1. Mg2CdZn2S5 (space group I-4m2): DFT-PBEsol formation energy -1.0 eV/atom
2. In5GaP4Sb2 (space group Cm): DFT-r2SCAN formation energy -0.3 eV/atom
3. zinc iron oxide (ZnFe2O4) (space group Imma, orthorhombic): DFT-r2SCAN formation energy -1.6 eV/atom [experimental value: ZnFe2O4 (Fd-3m): formation enthalpy = -1179 kJ/mol (298 K)]
4. laitakarite (Bi4Se3): vdW-DF formation energy -0.3 eV/atom
5. BaPbAsCl (space group Pmm2): r²SCAN+rVV10 formation energy -1.3 eV/atom
6. yttrium aluminum gallium nitride (YAlGaN3) (space group Imm2, orthorhombic): PET-OMat-S (machine-learned potential) formation energy -0.9 eV/atom
7. CaAlBSnO6 (space group R3, rhombohedral): DFT-r2SCAN (remark: doubtful: it includes the strain energy of another functional's geometry) formation energy -2.6 eV/atom
8. Sr2AuAsO6 (space group C2/m): MACE-MPA-0 (machine-learned potential) formation energy -1.8 eV/atom